Formula & Symmetry & Method & Lowest optical phonon at the zone centre (negative if imaginary) [cm⁻¹] \\
\hline
C$_2$Si & P3m1 & Tersoff (force field) & 280.4 \\